| Formula | Symmetry | Functional | Strongest infrared line [cm-1] | Strongest infrared line's intensity [km/mol] | Total infrared intensity [km/mol] | Highest polar longitudinal frequency [cm-1] |
|---|---|---|---|---|---|---|
| orthorhombic Na2RbBO3 | Pmmn | r2SCAN | 1148 | 1060 | 3014 | 1328 |
| alphaII-VO5P | - | r2SCAN+rVV10 and r2SCAN | 972 | 4905 | 10160 | 1174 |
| monoclinic Ru2SbAs3 | Pm | r2SCAN | 208 | 958 | 3562 | 318 |
| rhombohedral MnMgLa2O6 | R-3 | r2SCAN+U and HSE06 | 377 | 2139 | 9280 | 717 |
| cubic Ca4As2Se | Fd-3m | r2SCAN+rVV10 and r2SCAN | 202 | 1579 | 1820 | 260 |
| Nb2PS10 | P21212 | r2SCAN+rVV10 and r2SCAN | 610 | 416 | 1520 | 624 |
| trigonal LaYO2CN2 | P3m1 | r2SCAN | 2110 | 3945 | 8236 | 2206 |
| triclinic Ti5Sr5O13 | P-1 | PBEsol+U | 541 | 4902 | 47733 | 745 |